Calculated properties

LC-ωPBE-D3(BJ)/SMD//B3LYP-D4 gives the cleavage of the Si–N bond by HF in water for the Si(NH₂)₃-NHBH₂ cluster model of SiBN (with 3 extra explicit water molecules and 1 M etchant, via an associative route) (remark: this method missed its lab check; the change with temperature is unreliable; probably overstates the barrier, as another protonated group would leave first; ωB97M-V's Si-N barriers are far below those from measured etch rates) a decadic logarithm of the Eyring–Polanyi rate per bond in s⁻¹ at 80 °C with etchant at 1 mol dm⁻³ of -0.6.
r²SCAN gives interstitial F (Fᵢ) diffusion in tetragonal Nb₄N₃ (I4/mmm) (at the rate-limiting saddle point for three-dimensional migration, F adjacent to 4 Nb and 3 N, host N shifted off the lattice sites, while at equilibrium F replaces one N and pushes it out) a closest F-Nb contact of 2.03 angstrom, a closest F-N contact of 2.21 angstrom, a distance from F to the nearest ideal N lattice site (vacant) of 1.25 angstrom and a F jump distance of 2.27 angstrom.
r2SCAN+rVV10//rev-vdW-DF2 gives *CHCHCHCHCCHCH + *O → *CHCHCCHCHCHC + *OH on Rh(100) (remark: not checked against measurements) a reaction energy with each species adsorbed separately of -0.22 eV.
r²SCAN gives F trapped at a vacancy of Si in WSi2 (I4/mmm) (F next to 1 W and 4 Si, including the vacancy's formation, F taken from HF with release of H2, removed Si referred to the pure element) (remark: not checked against measurements; vacancy energies converge slowly with the cell's size in this crystal) a dissolution energy neglecting zero-point vibrations of 3.32 eV and a dissolution energy including zero-point vibrational energy of 3.25 eV.
LAK on r2SCAN geometries predicts that an O atom (bonded to 4 Zn; 3.13 Å from the defect) at an O vacancy (charge 0; the missing O was bonded to 2 In and 2 Zn; nearest metals In at 1.6 Å, In at 1.9 Å, Zn at 2.3 Å, Zn at 2.7 Å and Zn at 2.9 Å) in amorphous In-Ga-Zn oxide (In:Ga:Zn = 5:1:6) (remark: such values missed their lab check; a learned potential made the glass) has a C_Q(¹⁷O) of 1.67 MHz.
RPBE//rev-vdW-DF2 predicts that CHCCHCHCCH₂C adsorbed on the Ir(100) surface (remark: the same calculation in rev-vdW-DF2 missed its lab check) has an energy of formation from CH₄(g) and H₂(g) of 7.63 eV.
DD-PBE0 gives oxygen vacancy in 1:3:2 amorphous In-Ga-Zn oxide (In:Ga:Zn cation ratio) (site-averaged) (remark: a learned potential made the glass; not checked against measurements) an EC − ε(+2/0), both charge states at one site of 0.86 eV.
transition-state theory on PBEsol predicts that the Ag monomer at an A step (square microfacet) on Pt(111) (remark: the same calculation in r2SCAN+rVV10 missed its lab check on barriers) has a terrace diffusion hop rate per path at 25 °C of 9.8e+09 s⁻¹ and a terrace diffusion hop rate per path at 100 °C of 2.7e+10 s⁻¹.
r2SCAN on HSE06 geometries gives a Ti–O defect pair (Ti_In–Oᵢ) in cubic indium sesquioxide (charge +2, spin 1/2, on the In site with 6 O at a mean 2.19 Å, about C1 symmetry, nucleus: O with 1 O at 1.31 Å, 1 Ti at 2.13 Å and 1 In at 2.27 Å, part of the defect and with the most spin) a net unpaired spin inside the atomic Voronoi polyhedron of 0.495 electrons.
r²SCAN gives interstitial Ag (Agᵢ) diffusion in rutile stannic oxide (path: the lowest for long-range travel along one line, charge +1) (remark: not checked against measurements) a lowest eigenvalue of the saddle-point elastic dipole tensor relative to the orientation-averaged ground state (positive for lattice expansion) of -0.1 eV, an intermediate principal value of the saddle-point elastic dipole tensor relative to the orientation-averaged ground state (positive = expansive) of 0.9 eV and a ΔP_max, largest principal elastic dipole of the transition state after subtracting the orientation-averaged ground-state dipole (positive for dilatation of the crystal) of 3.6 eV.
r²SCAN gives Mn diffusion along the (10-11)[1-210] symmetric tilt grain boundary in hcp Ru (remark: this method missed its lab check) a migration energy of the Mn–vacancy pair on Ru sites along [1-210] of 1.89 eV, a migration energy of the Mn–vacancy pair on Ru sites along [10-1-2] of 2.40 eV, an Em^[1-210] (Mn interstitial/interstitialcy) of 0.96 eV and an Em^[10-1-2] (Mn interstitial/interstitialcy) of 2.26 eV.
r²SCAN gives an O vacancy with added 2 H near the interface of amorphous Al2O3 on β-Ga2O3(-201) (3.3 Å into the β-Ga2O3 from interface 1) (remark: one site in one model; its depth differs with its charge; this method missed its lab check) an equilibrium O-H bond length, charge state +2 of 0.977 angstrom, a harmonic O–H stretching wavenumber in charge state +2 of 3547 cm-1, an anharmonic O-H stretch wavenumber, charge state +2 of 3338 cm-1, a harmonic vibrational frequency of the O-D stretch, charge +2 of 2582 cm-1 and an O-D stretch frequency including anharmonicity, defect charge +2 of 2471 cm-1.
B3LYP-D4/C-PCM gives the first intermediate in the aqueous cleavage of the Si-Si bond of SiF3-SiH3 (a cluster model of silicon) by HF2⁻ with NH4⁺ (3 further explicit waters, etchant at 1 mol/L, its parts already together, associative path; at this point: adduct) a r(Si–Si_leaving) of 2.345 angstrom.
HSE predicts that an O–Zr defect pair (O_N–Zr_Al) in 2H-aluminium nitride (charge +1, spin 1/2, about Cs symmetry, nucleus: Al with 4 N at 1.86 to 1.93 Å, 2.95 Å from the atom with the most spin, mean of 2 alike) has a quadrupole coupling constant CQ(²⁷Al) of -5.29 MHz, an EFG asymmetry parameter η of 0.77, a net unpaired spin inside the atomic Voronoi polyhedron of 0.013 electrons, an atomic s spin population ρs (PAW sphere) of 0.001 electrons and a d-orbital spin population in the atom's PAW sphere of 0.002 electrons.
r²SCAN gives Y diffusing by the vacancy mechanism in cubic Nb (niobium metal) (Im-3m) (substituting for Nb, as a complex with a vacant Nb site) a QTAIM charge of Y in the ground-state configuration of 1.18 e, a magnetic moment of the yttrium atom in the minimum-energy configuration of 0 μ_B, a defect relaxation volume in the ground state of 0.4 Å^3 and a shortest Y–Nb interatomic distance in the most stable configuration of 2.90 angstrom.
r2SCAN+rVV10 predicts that the etch step (*Ge)2SiCl2 + H(g) → (*Ge)SiHCl2 + *Ge• (H• breaking the Si-Ge back bond, from the Si side; once the site has reacted with 1 Cl2) on Si0.5Ge0.5(100)-(2×1), with one Cl on each dimer atom (at a site with one Si that starts bonded to Cl at 2.03, Cl at 2.09, Ge at 2.37 and Ge at 2.43 Å, whose 2.43 Å bond breaks, 1.22 nm² cell) (remark: includes the strain of a crowded layer; one random arrangement of the alloy; the saddle may be that of another motion) has a ZPE correction to the activation energy from the adsorbed state of 0.01 eV and a zero-point energy correction to the TS energy with respect to the isolated reactants of 0.04 eV.
r2SCAN molecular dynamics gives one impact of a neutral 25 eV He atom on bare (100) face of W (θ = 0°, trajectory passing 1.18 Å from one outermost W and 1.79 Å from a second outermost W, substrate at 0 K, snapshot at the projectile's peak force) (remark: one trajectory, not a mean) a force experienced by the projectile of 68.1 eV/Å, a nearest-neighbour projectile–W separation dNN of 1.07 angstrom, an instantaneous penetration depth of the projectile from the topmost host atom (negative above it) of 2.43 angstrom and an E_kin,proj of 3.37 eV.
GGA-PBEsol gives the band of the O-H stretch of OH bonded to two Al (the higher in wavenumber of 2 such; one mode per cell) on amorphous Al2O3 with 7.2 OH per nm² (1.1 nm² cell) (remark: one small patch, and a learned potential made the glass) an avg. bond length (stretching bonds) of 0.967 angstrom.
DD-PBE0 on HSE06 geometries predicts that a Be–vacancy defect pair (Be_Ga–V_Ga) in hexagonal gallium(III) nitride (charge -2, spin 1, about C1 symmetry, nucleus: Ga with 4 N at 1.92 to 1.96 Å, 5.23 Å from the atom with the most spin) (remark: the isotropic part lacks core polarization) has an A_iso(⁶⁹Ga) of -48.1 MHz and an anisotropic part (A∥ − a_iso)/2 of the ⁶⁹Ga hyperfine interaction of 0.43 MHz.
LAK on r2SCAN geometries gives a Zn atom (with a share of the trapped electrons; neighbours O at 1.95 and 1.97 Å; nearest metal Zn at 2.36 Å; 2.09 Å from the defect) at an O vacancy (charge 0; the missing O was bonded to 1 In and 3 Zn; nearest metals Zn at 1.6 Å, Zn at 2.1 Å, Zn at 2.3 Å, In at 2.6 Å and Zn at 3.3 Å) in amorphous In-Zn mixed oxide with a molar In-to-Zn ratio of 1:5 (remark: such values missed their lab check; a learned potential made the glass) a C_Q(⁶⁷Zn) of 43.4 MHz and an EFG asymmetry parameter η of 0.26.
harmonic transition-state theory on RPBE//rev-vdW-DF2 gives the reaction Si₂H₆* → SiH₃SiH₂* + H* on Ni/Si-terminated NiSi(111) precovered with 1.9 (Cp) per nm² (A = 1.54 nm²) (remark: getting through the layer probably has a higher barrier) a base-10 logarithm of the per-site reverse rate constant in s⁻¹ at 300 °C and unit coverages of -0.3 and a base-10 logarithm of the reaction probability per incident gas molecule at 300 °C, if not blocked by the layer of -7.3.
LAK on r2SCAN geometries gives an O atom (bonded to 2 In and 1 Zn at 1.98 to 2.15 Å) in amorphous In-Zn oxide (In:Zn = 5:1) (defect-free, quenched sample 3) (remark: such values missed their lab check; a learned potential made the glass) a C_Q(¹⁷O) of 2.47 MHz.
r2SCAN+rVV10//rev-vdW-DF2 gives the reaction 2 Co(iPr-amd)2(g) + SiH2I2(g) → Co2Si(s) + 2 HiPr-amd(g) + 2 CH3CH(CH3)NCCH2(g) + 2 CH3CN(g) + C2H4(g) + 2 H2(g) + 2 HI(g) (HiPr-amd: N,N'-diisopropylacetamidine, iPr-amd: N,N'-diisopropylacetamidinate) (remark: this method missed its lab check, putting depositions too far uphill) an E_elec(products) − E_elec(reactants) of 6.30 eV, a Gibbs free energy of reaction at 200 °C and 1 bar partial pressure of each gas of -0.81 eV, a Gibbs free energy of reaction at 300 °C and 1 bar partial pressure of each gas of -2.10 eV and a Gibbs free energy of reaction at 400 °C and 1 bar partial pressure of each gas of -3.38 eV.
LAK on r2SCAN geometries gives a Ga atom (bonded to 5 O; to 4 O without the defect; 3.20 Å from the defect) at an O vacancy (charge +2; the missing O was bonded to 1 In and 2 Ga; nearest metals Ga at 1.8 Å, In at 1.9 Å, Ga at 2.9 Å, Ga at 3.2 Å and In at 3.7 Å) in amorphous In-Ga mixed oxide with a molar In-to-Ga ratio of 1:1 (remark: such values missed their lab check; a learned potential made the glass) a ⁷¹Ga quadrupole coupling constant (C_Q) of 14.8 MHz.
ωB97M-V/SMD//B3LYP-D4 with no outer waters predicts that the aqueous conversion of [Sn(C2H6O7P2)(OH)(H2O)]⁻ (distorted seesaw, singlet, ligand bound by 2 phosphoryl O, protonated at alcohol O and phosphoryl O ×2) to [Sn(C2H6O7P2)(OH)]⁻ (trigonal pyramidal, singlet, ligand bound by 2 phosphoryl O, protonated at alcohol O and phosphoryl O ×2) (balanced by liquid water; ligand, in any protonation state: 1-hydroxyethane-1,1-diphosphonate) (remark: not checked against measurements) has a ΔG⦵ at 25 °C of -5.5 kJ/mol.
HSE06 on r2SCAN geometries predicts that a Zn atom (bonded to 4 O and 1 H; to 5 O without the defect; 2.16 Å from the defect) at an O vacancy holding one H (charge +1; as H on metal; the missing O was bonded to 1 In and 3 Zn; nearest metals In at 1.8 Å, Zn at 2.1 Å, Zn at 2.2 Å, Zn at 2.2 Å and In at 3.3 Å) in amorphous In-Zn mixed oxide with a molar In-to-Zn ratio of 1:3 (remark: such values missed their lab check; a learned potential made the glass) has a C_Q(⁶⁷Zn) of -18.8 MHz.
LDA predicts that w-ZnO:Cd with Cd at 8.33% of cation sites ((0001) layer biaxially strained by -2%, one Zn₄₄Cd₄O₄₈ quasirandom cell, no configurational averaging) (remark: not checked against measurements) has a vL along c at constant D of 6.75 km s⁻¹.
r2SCAN+rVV10 gives a surface O atom (bonded to H and 3 Hf; 3.4 Å below the adsorbate-free surface's top heavy atom) beside reacted HF (split into F (on Hf) and H (on O)) on a-HfO₂ (6.7 F/nm²) (areal coverage of 0.84 per square nanometer) (remark: one small patch, and a learned potential made the glass; the surface is metastable, as it has a lower form; other products may be lower) an O-H bond distance of 0.97 angstrom, a minimum bond distance r_min(O–Hf) of 2.21 angstrom and a longest O–Hf bond length of 2.43 angstrom.
r²SCAN gives α-Ga₂O₃ (R-3c) doped with Ge on 6.25% of the Ga sites (2.6×10²¹ cm⁻³) (periodic dopants in charge state q = 0, undoped lattice parameters from r2SCAN, w/o SOC) (remark: not checked against measurements) a ratio of free-electron concentration to dopant concentration of 1.
PBEsol on HSE06 geometries predicts that a B–Ti defect pair (B_Mg–Ti_Mg) in B1 magnesia (spin-3/2 center with charge 0 and roughly C1 symmetry) (remark: a state with opposed spins is lower; the ground state is unsure) has a total spin population on the B atoms of 0.56 electrons, a total spin population on the Mg atoms of 0.25 electrons, a total spin population on the O atoms of 0.62 electrons and a total spin population on the Ti atoms of 1.57 electrons.
ωB97M-V//ωB97X-D3(BJ) predicts that the gas-phase abstraction Rh(MeCp)(chd) + Cl → Rh(cyclo[CH2CHCHCHCHCH])(MeCp) + HCl (chd: 1,3-cyclohexadiene) has an Eckart tunneling coefficient of the highest-lying transition state at 100 °C of 1, an Eckart tunneling coefficient of the highest-lying transition state at 200 °C of 1, an Eckart tunneling coefficient of the highest-lying transition state at 300 °C of 1 and an Eckart tunneling coefficient of the highest-lying transition state at 400 °C of 1.
HSE06-D3(BJ)//r2SCAN+rVV10 with a CCSD(T) cluster correction predicts that the etch step (*Si)SiF3 → *SiF + SiF2(g) (SiF2 leaving; once the site has reacted with 2 HF) on Si(110), with one H on each top Si atom (1.25 nm² cell) (remark: r2SCAN+rVV10 missed its lab check on barriers; a lower path may exist) has an energy barrier of 1.97 eV.